Re substituting for In (Re_In) in CuAu-ordered CuInS₂ (1/8 substitution) was studied in B3LYP (remark: doubtful), where its calculated largest eigenvalue gap in the neighborhood of the Fermi level equals 1.059 eV. Experimentally, undoped CuInS2 (chalcopyrite, I-42d) has a band gap of 1.54 eV.

A (110)-oriented film of HfTi₂Se (thickness: approx. 10 Å, indexing: ordered cell) was studied in rev-vdW-DF2, where its near-Fermi-level density of states (DOS, window half-width ≈ 0.2 eV) equals 0.832 states/eV per atom.

Within r²SCAN, a neutral Ge monovacancy (V_Ge) in LaNiAl₄Ge₂ in R-3m (32-atom supercell) is found to have a near-Fermi-level density of states (DOS, window half-width ≈ 0.4 eV) of 0.259 states/eV per atom.

Within r²SCAN, a neutral Pd monovacancy (V_Pd) (4-fold site) in AgPd₂AuO₄ in P2/m (24-site supercell, all Δμ = 0 relative to the elemental phases) is found to have a ΔE_f of 2.64 eV.